Crystal; System; Theory; Remark; ¹⁷O quadrupolar coupling constant C_Q [MHz]
amorphous InGaZnO4 of low density (5.53 g/cm³); "O atom (bonded to 1 Ga and 2 Zn; 2.78 Å from the defect) at an O vacancy holding two H (charge +2; as one H on metal and a hydroxyl; the missing O was bonded to 2 In, 1 Ga and 1 Zn; nearest metals Ga at 1.7 Å, Zn at 2.0 Å, In at 2.6 Å, In at 2.9 Å and Ga at 3.1 Å)"; HSE06 on r2SCAN geometries; "such values missed their lab check; a learned potential made the glass; the sign means little, as η is near 1"; -5.46